First-principles data

When In1 Mo2 Na1 O8 (I-4, #82) is calculated with r²SCAN+rVV10, the magnetic moment is 0.00 μB per atom.

When Al16 La3 Nb8 Th1 (I4/mmm, #139) is calculated with r2SCAN, the magnetic moment is 0.00 μB per atom.

We ran r2SCAN on In3 O8 P2 (I-43d, #220) and found that its magnetic moment is 0.00 μB per atom.

We ran HSEsol on Ba31 Ca1 N32 Si1 Ti7 (P1, #1) and found that its magnetic moment is 0.00 μB per atom.